Computed values

We ran DFT-r2SCAN on clinopyroxene magnesium metagermanate and found that its 4s-projected electron count per Ge site in the occupied bands is 0.5, its occupied Ge 4s band center relative to the valence band maximum is -7.52 eV, its 4p-projected electron count per Ge site in the occupied bands is 1.0, its occupied Ge 4p band center relative to the valence band maximum is -4.42 eV, its 2p-projected electron count per O site in the occupied bands is 5.2 and its occupied O 2p band center relative to the valence band maximum is -2.68 eV.
We ran DFT-r2SCAN on ekanite (ThCa2Si8O20) and found that its bulk modulus B is 127 GPa.